Computed values

compound; space group; system; theory; remark; result
a shorted capacitor of wurtzite AlN (0001) between Ru(0001) electrodes; -; 8 cation planes thick, hcp Ru strained to fit the film, abrupt single-domain model, with 1/3 N added for each outermost cation at its top interface, at the top electrode; PBEsol on r2SCAN+rVV10 geometries; "the same calculation in r2SCAN+rVV10 missed its lab check; includes any change in the interface's bonding"; change in the interfacial barrier E_C − E_F on ferroelectric switching (P away from minus toward the electrode) -0.48 eV
surface fragment Al(Me-amd)(C2H5)2 on the Al/Ru-terminated (110) face of RuAl; -; Me-amd: N,N'-dimethylacetamidinate; rev-vdW-DF2; this method missed its lab check on binding energies; "adsorption Gibbs free energy ΔG_ads(T, p) at T = 200 °C and p = 10 Pa, harmonic approximation -0.64 eV; adsorption Gibbs free energy ΔG_ads(T, p) at T = 300 °C and p = 10 Pa, harmonic approximation -0.27 eV; adsorption Gibbs free energy ΔG_ads(T, p) at T = 400 °C and p = 10 Pa, harmonic approximation 0.09 eV"
Zn2SnO4 (P4122) with Hf replacing 6.25% of the Zn atoms, i.e. 1.5×10²¹ Hf atoms per cm³; -; dopants: neutral and periodic, site neighbors: 6 O, lattice: undoped r2SCAN, site symmetry: 2, SOC: off; HSE06 on r2SCAN geometries; "this method missed its lab check; another form is close in energy, and other methods may prefer it"; "electron optical mass parallel to c for the rigid-band host at equal carrier concentration 0.556 m0; optical mass tensor component normal to c for undoped host bands rigidly filled to the same electron density 0.573 m0"
molybdenum carbide Mo2C; Pbcn; silicon substitutional on carbon (SiC), chemical potentials bounded by the elemental phases or spontaneous vacancy formation, competing compounds not considered; optB86b-vdW on r2SCAN geometries; not checked against measurements; "heat of solution of bulk silicon at the Mo-rich limit 2.66 eV; heat of solution of bulk silicon at the C-rich limit 3.22 eV"
O vacancy near the SiO2/Al0.25Ga0.75N interface, polar faces of Al0.25Ga0.75N; -; 1.0 Å on the a-SiO2 side of interface 1, Al0.25Ga0.75N(0001) metal face, at a site bonded to 1 Al + 1 Si; HSE06; "one site in one model; includes a wider rearrangement of the stack; this method missed its lab check; includes rebonding"; offset ΔQ of the potential energy minima in the configuration coordinate diagram, +2/0 19.5 amu^½ Å
reaction Ir(acac)(CO)2* + O* → Ir(acac)(CO)* + CO2* on Ir(111) precovered with 7.4 O per nm²; -; 1.61 nm² cell, acac: acetylacetonate; optB88-vdW//rev-vdW-DF2; "the same calculation in rev-vdW-DF2 missed its lab check on clean surfaces' barriers; the clean surface's value is doubtful; the barrier may be too low, as DFT didn't follow the whole path; the clean surface's cell may differ in width"; difference in gas-referenced transition-state energy between the covered and clean surfaces (covered − clean) 1.91 eV
single Au adatom on monolayer h-BN under 1.5% of biaxial tension; -; -; rev-vdW-DF2; the same calculation in r2SCAN+rVV10 missed its lab check on barriers; surface migration energy by the hopping mechanism, easiest direction 0.041 eV
BaTiO3-based perovskite alloy with 4 Na on the Ba sublattice and 4 Ta on the Ti sublattice per 8 formula units; -; one special quasirandom structure, stress-free; PBEsol; not checked against measurements; energy with respect to 0.5 BaTiO3 + 0.5 NaTaO3 in their perovskite phases 108.4 meV per formula unit